{"compound": "Cr12CdHgGe2", "space_group": "Fm-3", "method": "LAK", "formation enthalpy [eV per atom]": 0.77}